Calculated properties

Crystal	Space group	System	Functional	Remark	Result
BaSrSi4	F-43m	-	MS-PBEl	-	electron effective mass 0.19 m_0
TiWVC3	P3m1	+1% biaxial strain in the (10-10) plane	GGA-PBEsol	without LO-TO splitting	ω_max(Γ) 676 cm^-1
zirconium monogermanide (ZrGe)	Fm-3m, No. 225	-	MS-B86bl	-	mean atomic volume 20.3 Å3/atom
La2PdCuGe2	P-6m2, No. 187	+2.4% uniaxial strain along [1-100], other dimensions held	HISS	-	theoretical band gap E_g 0.00 eV
Ba2Ca2IBr7	Cm, No. 8	-	HSE06+D3(BJ)	-	electron effective mass 0.56 m_0
PbAlBHfSe6	R3	-	GGA-PBEsol	-	mean atomic volume 25.1 Å3/atom
In2NAs	R3m, No. 160	on the lattice of In2NP	GGA-PBEsol	-	basal-plane resistivity scaling figure of merit (ρ_0λ) 42.50 10⁻¹⁶ Ω m²; out-of-plane (c-axis) ρλ product 98.12 10⁻¹⁶ Ω m²
MgLaAg2Ga2	P-3m1, No. 164	-	HSE	-	K_0 69 GPa
w-boron nitride	P6_3mc, No. 186	+1% biaxial strain in the (11-20) plane, other dimensions held	r2SCAN+D3(BJ)	-	energy difference ΔE with respect to the unstrained lattice 3.667 meV atom⁻¹; average in-plane normal stress (+ tensile, − compressive) 10.44 GPa
Mn2FeSn	F-43m, No. 216	-	r²SCAN	-	theoretical band gap E_g 0.00 eV
RuCo2Al3	P4/mmm	-	AM05	-	mean atomic volume 11.9 Å3/atom
ZrAgGe2	P4/nmm	-	HSE12s	without LO-TO splitting	ω_max(Γ) 226 cm^-1
tantalum arsenide (TaAs)	I4_1md, No. 109	-	WC	-	theoretical band gap E_g 0.00 eV
Ba2AsTaO6	Fm-3m, No. 225	-	r2SCAN+rVV10	-	electron effective mass 0.70 m_0
InAlO3	R32, No. 155	-	GGA-PBEsol	-	enthalpy of formation -2.28 eV per atom
SbSeBr	R3m	-	PET-OMat-S+D3(BJ) (machine-learned potential)	-	mean atomic volume 29.8 Å3/atom
RuRh4Ga5	P4/mmm, No. 123	on the lattice of RuRh4Al5	GGA-PBEsol	-	average DOS within approximately ±0.2 eV of the Fermi level 0.270 states/eV per atom
Mg3HgSe2Te2	R3m	-	GGA-PBEsol	-	hole effective mass (harmonic mean over directions) 0.172 m_0; VRH shear modulus G 13.49 GPa; Young's modulus E in the Hill approximation 36.55 GPa; elastic tensor component C11 64.74 GPa; elastic tensor component C12 33.29 GPa
KInCl3	R3, No. 146	-1% biaxial strain in the (0001) plane	evGW0@r2SCAN	-	theoretical band gap E_g 4.51 eV
BiSeBr	P63mc	+0.75% biaxial strain in the (0001) plane	DFT-LDA	-	frequency of the lowest Γ-point optical mode (negative values denote imaginary frequencies) 22.52 cm^-1
MoRuGe	P-6m2, No. 187	-	PET-MAD-S 1.6 (machine-learned potential)	-	VRH shear modulus G 81.93 GPa; Young's modulus E in the Hill approximation 216.2 GPa; elastic tensor component C11 344.3 GPa; elastic tensor component C12 205.7 GPa; elastic tensor component C13 79.20 GPa; elastic tensor component C33 388.9 GPa
zinc germanate (Zn2GeO4)	Imma, No. 74	-	r2SCAN+D3(BJ)	-	enthalpy of formation -1.73 eV per atom
CaGaSi	Pmmm, No. 47	-	MACE-MPA-0 (machine-learned potential)	-	enthalpy of formation -0.45 eV per atom
Hf2BiN	P6_3/mmc, No. 194	-	MS1	-	mean atomic volume 17.3 Å3/atom
SrZn2Ge2	P-3m1, No. 164	-	SG4	-	enthalpy of formation -0.19 eV per atom
Al4PSb3	R3m, No. 160	-	r²SCAN	-	frequency of the lowest Γ-point optical mode (negative values denote imaginary frequencies) 46.84 cm^-1
rock-salt CaTe	Fm-3m	-2.4% biaxial strain in the (001) plane	GW (G0W0 from PBE)	-	theoretical lowest direct bandgap 3.791 eV
Si2S3O	C2, No. 5	+3% biaxial strain in the (010) plane, other dimensions held	GGA-PBEsol	-	energy difference ΔE with respect to the unstrained lattice 9.365 meV atom⁻¹; average in-plane normal stress (+ tensile, − compressive) 2.335 GPa
YAgSe2	P2/m	-	PET-OMat-S+D3(BJ) (machine-learned potential)	-	frequency of the lowest Γ-point optical mode (negative values denote imaginary frequencies) 48.09 cm^-1; κ_l,avg (300 K) 0.789 W m⁻¹ K⁻¹; direction-averaged lattice contribution to the thermal conductivity at 300 K with every element isotopically pure 0.791 W m⁻¹ K⁻¹
BaFeSO6	P312, No. 149	-	r²SCAN	doubtful	electron effective mass 3.35 m_0
SrCaSn2O6	Amm2, No. 38	-	PBEsol+D3(BJ)	-	electron effective mass 0.31 m_0
WPt2Cu	Pmmm, No. 47	-	PET-MAD-S 1.6 (machine-learned potential)	-	VRH shear modulus G 100.4 GPa; Young's modulus E in the Hill approximation 262.3 GPa; Hill-averaged Poisson ratio 0.306; longitudinal sound velocity v_l (polycrystalline) 4.442 km s⁻¹; transverse sound velocity v_t of the polycrystalline aggregate 2.347 km s⁻¹; elastic-constant Debye temperature T_D 320.2 K